First-principles data

C12H11Br2NO2 (space group P-1) by r²SCAN+rVV10 → nearest neighbours (H–N) 1.01 Å, nearest neighbours (C–H) 1.08 Å, nearest neighbours (C–O) 1.21 Å, nearest neighbours (C–N) 1.35 Å, nearest neighbours (C–C) 1.37 Å, nearest neighbours (C–Br) 1.90 Å
SrNiSi2O6 (space group C2/c) by HSE06 → sizes of the largest moments within atomic spheres (Ni) 1.74 μB
Al1 Au11 Ca1 (space group C2/m) by r²SCAN → absorption of a small sphere in water (400 to 700 nm) 25 μm²/μm³, absorption of a small sphere in water (700 to 1350 nm) 3.3 μm²/μm³
Bi1 F8 Tl5 (space group R3̄m) by r²SCAN → electron mass (in the ab plane) 1.2 m_e, electron mass (along c) 1.3 m_e